{"formula": "4H-SiC", "sg": "P63mc, no. 186", "case": "substitutional Ca impurity at the C site, 4H phase, off-center Ca_C(h) in the +2 charge state", "xc": "r2SCAN", "remark": "rough, as its electronic state depends on the k-points", "interatomic distance from Ca to each of its 2 nearest Si among the neighbours of Ca and of its original site [angstrom]": 2.41, "spring constant for stretching between calcium and each of the 2 closest silicon atoms adjacent to it or to its initial position [eV/Å²]": 11.3, "interatomic distance from Ca to each of its 2 nearest C among the neighbours of Ca and of its original site [angstrom]": 2.49, "spring constant for stretching between calcium and each of the 2 closest carbon atoms adjacent to it or to its initial position [eV/Å²]": 2.7, "d(Ca–C) for the 3rd–4th closest C atoms among the neighbours of Ca and of its original site [angstrom]": 2.56, "Ca–C stretching force constant for the 3rd to 4th nearest C among the neighbors of Ca and of its initial site [eV/Å²]": 1.9}